## two-atom system of uncharged Cr and Sr in free space, lowest-energy electronic solution found, vs. two non-interacting atoms
scalar-relativistic Hartree-Fock results
remark: not checked against measurements
interatomic potential at 0.6 Å: 879.5 eV
interatomic potential at 0.7 Å: 526.0 eV
interatomic potential at 0.8 Å: 317.9 eV
interatomic potential at 0.9 Å: 196.5 eV
interatomic potential at 1 Å: 127.0 eV
interatomic potential at 1.1 Å: 83.84 eV

## inward migration of atomic carbon at the (0001) surface of ruthenium, C areal density 1.7 nm⁻², from the energetically preferred site in the top 2.15 Å to that 2.15–4.3 Å below the surface
BEEF-vdW + harmonic transition-state theory on rescaled rev-vdW-DF2 geometries and vibrations results
log10 of the rate coefficient in 1/s at 200 °C: -12.2
log10 of the rate coefficient in 1/s at 300 °C: -7.8
log10 of the rate coefficient in 1/s at 400 °C: -4.8

## gas-phase electron-impact dissociative ionization VH4 + e⁻ → VH3⁺ (rearranged) + H + 2e⁻
ωB97M-V//ωB97X-D3(BJ) results
remark: not checked against measurements
thermochemical reaction threshold ΔE(0 K): 8.49 eV

## near-interface oxygen vacancy in a-SiO2/a-InGaZnO4, structural model 2, 5.3 Å into the amorphous SiO2 from interface 2, total charge +1, reaction: among the atoms of Si-H-Si, a step that breaks O-Si and Si-H and forms Si-Si and O-H
DFT-r2SCAN results
remark: one path at one site in one model; a more direct path may be much lower; an end point may not be fully relaxed; may include a change elsewhere in the stack; more than one step, with one saddle converged; the path dips below its start; not checked against measurements
energy barrier from the initial state to the transition state: 2.72 eV

## single water molecule incorporated molecularly or as two hydroxyl groups in amorphous InGaZnO4 with a low density of 4.75 g cm⁻³, at a site beside a void where it rests at charge 0 as two hydroxyls, with O bonded to Ga at 1.84 Å, In at 2.45 Å, and O bonded to Zn at 1.92 Å, In at 2.25 Å, Fermi level at the conduction band minimum, against water vapour
DFT-HSE06 results
remark: a learned potential made the glass; not checked against measurements, and a related check on crystals missed; without dispersion; one site in one model
E_f (q = 0): -1.39 eV

## step from cyclo[CCH2CH2CH(O)CHCH2CH2CH]* and O* (initial state) to cyclo[CCH(O)CH2CH2CCHCH2CH2]* and OH* (final state) on the Rh(111) facet
harmonic transition-state theory on optB88-vdW//rev-vdW-DF2 results
remark: the same calculation in rev-vdW-DF2 missed its lab check on barriers
log10 of the forward rate constant in site⁻¹ s⁻¹ at 200 °C and unit coverages: 1.9
log10 of the forward rate constant in site⁻¹ s⁻¹ at 300 °C and unit coverages: 3.9
log10 of the forward rate constant in site⁻¹ s⁻¹ at 400 °C and unit coverages: 5.3
log10 of the reverse rate coefficient in s⁻¹ per surface site at 300 °C, for unit coverages of the reacting species: 2.7

## a free-standing (001) film of 6 cation layers cut from polar orthorhombic (Pca21) ZrO2, polar axis c, with 1 × (NH2⁻ added on the positive face and H⁺ added on the negative face) per 27 Å² cell
HSE06 on r2SCAN+rVV10 geometries results
remark: not checked against measurements; rough, as the bare film leaves this phase
total-energy change per pair of compensating surface charges, relative to the bare film, with NH3 consumed (negative if favored): -0.413 eV

## bond scission of adsorbed SiBr(CH3)3 that gives Si(CH3)3* and Br* on molybdenum (110)
r2SCAN+rVV10//rev-vdW-DF2 results
remark: the same calculation in rev-vdW-DF2 missed its lab check
ETS − EIS, with the adsorbed reactant as initial state: 0.27 eV
transition-state energy referenced to the vapor-phase reactant: -0.67 eV

## initially bare Si0.5Ge0.5(100), with buckled dimers (p(2×2)), after adsorbing 4.9 HCl per nm², removal of one surface atom as GeH(g), 1.23 nm² supercell
rev-vdW-DF2//r2SCAN+rVV10 results
remark: not checked against measurements; a rebuilt layer, which a real surface needn't reach; an upper bound; one random arrangement of the alloy
lowest removal energy found among the sites, with any ligands supplied by the surface: 4.94 eV

## non-polar orthorhombic (Pbcn) Hf0.5Zr0.5O2 with Sc on 6.25% of the cation sites and compensating vacancies on 1.56% of the O sites, clamped to the polar phase's (001) plane at -2% biaxial strain, in its own lowest orientation, one quasi-random Hf15Zr15Sc2O63 cell
DFT-PBEsol results
remark: not checked against measurements
minimum pseudocubic lattice parameter: 4.933 Å
pseudocubic lattice parameter bpc, with apc ≤ bpc ≤ cpc: 5.128 Å
largest of the three pseudocubic cell lengths: 5.701 Å

## W (Im-3m, no. 229), W-site Zn impurity at the edge dislocation (b = 1/2⟨111⟩), 1/2⟨111⟩(110) slip system, dislocation line along ⟨112⟩, one defect every 7.7 Å along the dislocation
DFT-PBEsol results
remark: the same calculation in r2SCAN missed its lab check
segregation energy to the dislocation, sign chosen so that positive means attraction: 1.08 eV

## HfZrO4 (Pc), La on Zr's site, polar orthorhombic phase, Hf and Zr in alternate (001) planes, charge +1, spin 1, about C1 symmetry, nucleus: Hf with 7 O at 2.02 to 2.27 Å, 7.73 Å from the atom with the most spin
DFT-HSE06 results
remark: a lower, rearranged state exists; the defect's images may have set the spin's place
atomic spin population (Voronoi partitioning): 0.008 electrons
p contribution to the site's PAW-sphere spin magnetisation: 0.003 electrons
d contribution to the site's PAW-sphere spin magnetisation: 0.003 electrons

## Co(0001) (clean surface), surface Co atom (bonded to 9 Co, and to Mo of the adsorbate; 0.1 Å below the adsorbate-free surface's top heavy atom) beside reacted MoOCl4 (split into Cl2MoO (on Co) and 2 × Cl (on Co)), θ = 1.19 nm⁻²
r2SCAN ΔSCF on r2SCAN+rVV10 geometries results
remark: its lab check passed, but had no case like this; other products may be lower; about the mean of a spin-split line
cobalt 2p3/2 core-electron binding energy shift (ΔCEBE) from the same level in the substrate: 0.32 eV
initial-state term of ΔEB(Co 2p3/2) relative to the substrate line: 0.16 eV
ΔBE_final(Co 2p3/2) vs. substrate peak: 0.16 eV

## Si(100) (clean, p(2×2), buckled dimers), etch step PF3(g) → F (on 1 Si) + PF2 (on 1 Si) (PF3 breaking its P-F bond), cell area 1.18 nm²
r2SCAN+rVV10 results
scissile F–P bond length in the transition structure: 1.68 Å

## β′-MoO3 (P21/c, no. 14)
RPBE//rev-vdW-DF2 results
remark: not checked against measurements
ΔGf(200 °C) from Mo(s) and O2(g, 1 bar), harmonic approximation: -1.448 eV/atom
ΔGf(300 °C) from Mo(s) and O2(g, 1 bar), harmonic approximation: -1.382 eV/atom
ΔGf(400 °C) from Mo(s) and O2(g, 1 bar), harmonic approximation: -1.317 eV/atom

## gas-phase dissociative ionization e⁻ + GaMe2(OEt) → GaMe(OEt)⁺ + CH3 + 2 e⁻
r2SCAN-D4//ωB97X-D3(BJ) results
remark: not checked against measurements
thermochemical reaction threshold ΔE(0 K): 9.42 eV